DFT results

[GGA-PBEsol] WRh3 (P6_3/mmc, #194): resistivity at 300 K = 19.0 μΩ cm
[r²SCAN] CeTl (Pmmm, #47): volume = 28.9 Å³ per atom